formula & space group & case & theory & calculated band gap [eV] \\
\hline
Rb$_2$SrCd$_2$O$_4$ & C2/m, no. 12 & cell parameters taken from Rb$_2$BaCd$_2$O$_4$ & HSE & 2.54 \\